{"compound": "Al2NP", "space_group": "P3m1", "method": "DFT-PBEsol", "bulk elastic modulus [GPa]": 117}